We ran harmonic transition-state theory on RPBE//rev-vdW-DF2 on the reaction RhCl(PF3)2* + Al(CH3)2* → Al(CH3)2Cl* + Rh(PF3)2* on Rh(211) (remark: a bond is so stretched that an adsorbate may be little more than its pieces; the barrier may be far too high, as the path may not begin at the reactant's lowest pose; only an estimate, as no saddle converged) and found that its log10 k_fwd (s⁻¹ per site, unit coverages) at 200 °C is 5.1, its log10 k_fwd (s⁻¹ per site, unit coverages) at 300 °C is 6.5 and its log10 k_fwd (s⁻¹ per site, unit coverages) at 400 °C is 7.4.

We ran r²SCAN on an O atom (bonded to 1 In and 3 Zn; 3.97 Å from the defect) at an O vacancy holding one H (charge -1; as H on metal; the missing O was bonded to 1 In, 1 Ga and 2 Zn; nearest metals Zn at 1.6 Å, In at 1.6 Å, Zn at 2.1 Å, Zn at 2.4 Å and Ga at 2.9 Å) in amorphous 1:1:4 indium-gallium-zinc oxide (remark: such values missed their lab check; a learned potential made the glass; it may ionize in a larger cell; metals trap two of the electrons, and in HSE06 such forms are almost never as stable as charge +1) and found that its ¹⁷O quadrupole coupling constant (C_Q) is 1.89 MHz and its EFG tensor asymmetry is 0.76.

When an isolated system of one neutral barium atom and one neutral osmium atom (lowest electronic state found, classical scattering by the repulsive part of the potential, by centre-of-mass energy) is calculated with scalar-relativistic PBE0 (remark: not checked against measurements), the momentum-transfer cross section at 100 eV is 5.53 Å², the momentum-transfer cross section at 300 eV is 3.76 Å², the momentum-transfer cross section at 1000 eV is 2.22 Å² and the momentum-transfer cross section at 3000 eV is 1.25 Å².

When the electron-impact fragmentation of CH2 gas into the cation CH⁺ and the atomic anion H⁻ is calculated with PBE0-D3(BJ)//ωB97X-D3(BJ) (remark: not checked against measurements), the 0 K thermochemical threshold energy is 14.90 eV.

We ran ωB97M-V/C-PCM//B3LYP-D4 on the aqueous cleavage of the Al-N bond of [Al(OH)3-NH2]⁻ (a cluster model of AlN in an alkali) by H3PO4 (3 further explicit waters, etchant at 1 mol/L, a path on which the metal first binds the new group) (remark: this method missed its lab check; the metal has fewer neighbors than in many solids, so may react far more easily than its film; the metal may hold too few waters; ωB97M-V's barriers on metals are below measured ones) and found that its activation free energy at 25 °C (largest rise from the reactants or any earlier minimum) is 11.3 kJ mol⁻¹ and its log10 of the Eyring rate constant per bond (s⁻¹) at 25 °C and 1 M etchant is 10.8.

We ran LC-ωPBE-D3(BJ)/SMD//B3LYP-D4 on the aqueous cleavage of the Si-O bond of Si(OSiH3)2(SiH3)-OSiH3 (a cluster model of silicon's native oxide) by water (helped by H3PO4) (3 further explicit waters, etchant at 1 mol/L, direct path with no adduct) (remark: this method missed its lab check) and found that its activation free energy at 25 °C (largest rise from the reactants or any earlier minimum) is 90.3 kJ mol⁻¹ and its log10 of the Eyring rate constant per bond (s⁻¹) at 25 °C and 1 M etchant is -3.0.

When the gas-phase dissociative ionization e⁻ + MoCp2(OH) → MoCp(OH) + Cp⁺ + 2 e⁻ is calculated with ωB97M-V//ωB97X-D3(BJ) (remark: not checked against measurements), the 0 K thermochemical threshold energy is 11.54 eV.

We ran r²SCAN on antipolar orthorhombic (Pbca) Hf0.5Zr0.5O2 with V on 12.5% of the cation sites and compensating vacancies on 3.12% of the cation sites (stress-free, one quasi-random Zr14Hf13V4O64 cell) (remark: not checked against measurements) and found that its relative energy with respect to the ferroelectric Pca2_1 phase is 39.8 meV per formula unit.

When barium-doped HfO2 in the polar Pca2_1 phase, Ba on 3.12% of cation sites with compensating V_O on 1.56% of O sites ((001) film at +1% biaxial strain, one quasi-random Hf31BaO63 cell, uniform polarization reversal with the polar and spacer layers swapping roles) is calculated with PBEsol (remark: the same calculation in r2SCAN+rVV10 missed its lab check; real films switch at far lower fields), the intrinsic Ec from the steepest slope of the path (forward) is 18.5 MV/cm and the intrinsic coercive field from the maximum slope of the switching path, backward is 11.1 MV/cm.

We ran HSE06 on r2SCAN geometries on an O atom (bonded to 2 In and 1 Ga; to 2 In and 2 Ga without the defect; 3.50 Å from the defect) at an O vacancy (charge +2; the missing O was bonded to 3 In; nearest metals In at 2.2 Å, In at 2.2 Å, In at 2.7 Å, In at 3.4 Å and In at 3.6 Å) in amorphous 3:1:1 indium-gallium-zinc oxide (remark: such values missed their lab check; a learned potential made the glass; includes a lasting rearrangement of the glass) and found that its ¹⁷O quadrupole coupling constant (C_Q) is 4.99 MHz.

We ran r2SCAN+rVV10 on octafluorocyclobutane adsorbed on bare monoclinic ZrO2(-111) (coverage 0.75 per nm², intact) (remark: not checked against measurements) and found that its adsorption energy (negative if bound) is -0.66 eV.

We ran DD-r2SCAN on O-site Se in monoclinic hafnium oxide [P2_1/c] (on the O site with 3 Hf neighbours at a mean 2.08 Å, net spin 1 μB at charge +1 and 0 μB at charge 0) (remark: it has rearranged away from the named sites; one charge is never the lowest (negative U); the host also self-traps holes; such values missed their lab check) and found that its emission linewidth at 0 K for hole capture by the 0 charge state is 0.46 eV.